When MnCd4Te4Se (I-4, tetragonal) is calculated with r2SCAN+rVV10, the net spin moment is 0.00 μB/atom.